Calculated properties

At the PBEsol level, the (001) surface of rock-salt HfN [Fm-3m] (9.0 Å film) shows an electron work function of 2.2 eV. When HfN (Fm-3m) is measured, the work function is 3.7 eV.

At the revPBE level, Pd2Au (001) [Cmcm, #63] (5.9 Å film) shows an electron work function of 5.0 eV.

At the PBE level, a (001) film of Fe2Ni3 (about 13 Å thick ({110} on the underlying cubic axes), with Pt for the outermost Ni) shows an electron work function of 4.9 eV.

According to rSCAN, the (001) surface of rock-salt ZrC [Fm-3m] (14.0 Å film) has an electron work function of 4.1 eV. As measured, ZrC (Fm-3m) has a work function of 3.8 eV.

According to PBE, HfZrC2 (110) [P4/mmm, #123] (7.0 Å film) has an electron work function of 3.8 eV.

At the PBEsol level, the (10-10) surface of RuIr [P-3m1] (4.7 Å film) shows an electron work function of 5.3 eV.

At the optB88-vdW level, a two-dimensional structure of Ge2PbC3 (under +1.2% of biaxial strain in its plane) (remark: doubtful) shows an electron work function of 4.4 eV.

At the PBE level, WC-type niobium nitride (11-20) (4.4 Å film) shows an electron work function of 3.8 eV. Experimentally, NbN (phase not stated) has a work function of 3.92 eV.